Compound	Space group	Functional	Resistivity times mean free path along worst axis [×10⁻¹⁶ Ω m²]
CuPt-type AgPt	-	DFT-r2SCAN	14.6
Ti4GaC2Se	P-6m2	DFT-r2SCAN	41.4
lanthanum nickel germanide (La2NiGe3)	Pmm2	DFT-r2SCAN	41.4
intermetallic Ta5Nb2Pt	C2/m	DFT-r2SCAN	12.5